- Ni3RuSi8 (No. 221): DFT-PBE density 5.026 g/cm³, mean distance to the nearest neighbour 2.369 Å, lattice constant a 5.494 Å, mean distance from Ni to its 8 nearest neighbours 2.365 Å, mean distance from Ru to its 8 nearest neighbours 2.423 Å
- GaScPN (No. 119): DFT-PBE density 4.449 g/cm³, mean distance to the nearest neighbour 2.178 Å, lattice constant a 4.963 Å, lattice constant c 9.677 Å, mean distance from N to its 6 nearest neighbours 2.360 Å, mean distance from P to its 6 nearest neighbours 2.594 Å
- ZnSnO2 (Cm): DFT-PBEsol density 5.608 g/cm³, mean distance to the nearest neighbour 2.080 Å, lattice constant a 13.94 Å, lattice constant b 5.369 Å, lattice constant c 5.184 Å, β of the conventional cell 98.25 °
- SnGe3O8 (No. 12): DFT-PBEsol density 6.374 g/cm³, mean distance to the nearest neighbour 1.907 Å, lattice constant a 8.975 Å, lattice constant b 5.957 Å, lattice constant c 4.528 Å, β of the conventional cell 90.80 °
- HfSnSi2O8 (P-1): DFT-PBE density 6.550 g/cm³, mean distance to the nearest neighbour 1.835 Å, lattice constant a 4.593 Å, lattice constant b 5.338 Å, lattice constant c 5.349 Å, mean distance from Sn to its 6 nearest neighbours 2.072 Å
- HfZrTi2O8 (No. 82): DFT-r2SCAN density 6.409 g/cm³, mean distance to the nearest neighbour 1.898 Å, lattice constant a 4.951 Å, lattice constant c 10.43 Å, mean distance from Zr to its 4 nearest neighbours 2.143 Å, mean distance from Ti to its 4 nearest neighbours 1.851 Å
- SrCaZnN2 (No. 63): DFT-PBEsol density 4.258 g/cm³, mean distance to the nearest neighbour 2.069 Å, lattice constant a 5.251 Å, lattice constant b 12.59 Å, lattice constant c 5.219 Å, mean distance from Ca to its 5 nearest neighbours 2.570 Å
- SnPb3SSe2Te (Pmmm): DFT-PBEsol density 7.748 g/cm³, mean distance to the nearest neighbour 2.990 Å, lattice constant a 4.298 Å, lattice constant b 6.122 Å, lattice constant c 8.615 Å, mean distance from Pb to its 6 nearest neighbours 3.059 Å